Q: What does HSE06 on r2SCAN geometries give for a Zn atom (bonded to 4 O; 3.93 Å from the defect) at an O vacancy holding two H (charge +2; as one H on metal and a hydroxyl; the missing O was bonded to 3 In and 1 Zn; nearest metals In at 2.1 Å, In at 2.1 Å, In at 2.6 Å, Zn at 2.7 Å and Ga at 3.2 Å) in amorphous InGaZnO4 quenched at 3 K/ps (remark: such values missed their lab check; a learned potential made the glass; the sign means little, as η is near 1)?
A: The quadrupole coupling C_Q of ⁶⁷Zn is -22.1 MHz.

Task: estimate the LAK on r2SCAN geometries result for a Zn atom (bonded to 4 O; 2.62 Å from the defect) at interstitial H (charge -1; as H on metal; nearest metals In at 2.0 Å, In at 2.1 Å, Zn at 2.4 Å, Zn at 2.6 Å and Zn at 2.7 Å) in amorphous In-Zn oxide (In:Zn = 1:3) (remark: such values missed their lab check; a learned potential made the glass; usually not the lowest form at this charge).
Answer: quadrupole coupling C_Q of ⁶⁷Zn 15.0 MHz

Task: estimate the r2SCAN meta-GGA result for a Zn atom (bonded to 4 O; 3.99 Å from the defect) at interstitial H (charge +1; as a hydroxyl; nearest metals Zn at 2.2 Å, Zn at 2.6 Å, In at 2.6 Å, In at 2.7 Å and In at 2.8 Å) in amorphous In-Ga-Zn oxide (In:Ga:Zn = 4:2:3) (remark: such values missed their lab check; a learned potential made the glass).
Answer: quadrupole coupling C_Q of ⁶⁷Zn -18.0 MHz and field-gradient asymmetry η 0.89